| Compound | Case | Method | Remark | Result |
|---|---|---|---|---|
| reaction acac* → CH3C(O)CHC(CH2)O* + H* on Al/Cu-terminated θ-CuAl2(101) | acac: acetylacetonate | RPBE//rev-vdW-DF2 | not checked against measurements | reaction energy E_rxn, non-interacting separate adsorbates 0.54 eV |
| gas-phase ion-pair formation e⁻ + Cu(dmae)2 → Cu(dmae)⁻ + dmae⁺ (rearranged) + e⁻ | dmae: 2-dimethylaminoethoxo | ωB97M-V//ωB97X-D3(BJ) | not checked against measurements | thermochemical reaction threshold ΔE(0 K) 7.97 eV |
| additional nickel atom in the amorphous In₂O₃ matrix | defect charge +2, ensemble average over cells | PBEsol on r²SCAN geometries | not checked against measurements; a learned potential made the glass; an electronic state is unsure; charge or spin leaves the guest in some cells | barrier to diffuse 10 Å from its lowest-energy site 2.47 eV |
| low-cristobalite SiO₂(101) (single-silanol coverage: 4.9 nm⁻²) | band of the rock of CH3 bonded to C (mixed with the Si-O stretch of O bonded to Mo and Si; Mo-O stretch of O bonded to Mo and Si; the lower in wavenumber of 2 such; one mode per cell) at the reacting site after the step O-MoCl4* + AlEt3 → O-MoEtCl3* + AlEt2Cl (earlier: MoCl5 binds at O-H and loses Cl as HCl), 1.6 nm² supercell | r²SCAN+rVV10 | the product may have lower forms | relative weight of the specified vibration in the band 29 % |